Computed values

r2SCAN meta-GGA run on BaCu9Sn4 in I4/mcm finished: smallest copper–copper separation d_min = 2.54 Å, shortest Cu–Sn bond length = 2.63 Å, shortest Ba–Sn bond length = 3.54 Å
r2SCAN meta-GGA run on Ta2Mo3 in R-3m finished: smallest molybdenum–molybdenum separation d_min = 2.73 Å, shortest Ta–Mo bond length = 2.75 Å
r2SCAN+rVV10 run on K3Pm3ZrS8 in R-3m finished: shortest Zr–S bond length = 2.61 Å, shortest Pm–S bond length = 2.80 Å, shortest K–S bond length = 3.17 Å
r2SCAN+rVV10 run on Rb3Pu2HfTe6 in C2/m finished: shortest Hf–Te bond length = 2.94 Å, shortest Pu–Te bond length = 3.17 Å, shortest Rb–Te bond length = 3.56 Å
r2SCAN+U run on BaMnUO6 in P312 finished: shortest Mn–O bond length = 1.92 Å, shortest U–O bond length = 2.08 Å, shortest Ba–O bond length = 2.70 Å
r2SCAN meta-GGA run on Cu5Au6Si in Immm finished: shortest Au–Si bond length = 2.61 Å, shortest Cu–Au bond length = 2.62 Å
r2SCAN meta-GGA run on Y4RuRh2 in I4/mmm finished: shortest Y–Rh bond length = 2.95 Å, shortest Y–Ru bond length = 2.95 Å
r2SCAN meta-GGA run on Zr2PtAl3 in P6_3/mmc finished: shortest Pt–Al bond length = 2.61 Å, smallest zirconium–zirconium separation d_min = 3.06 Å